Within r2SCAN+D3(BJ), HfZrTiSe6 (Cm) (+1% uniaxial strain along [100]) is found to have a volume of 24.3 Å³ per atom.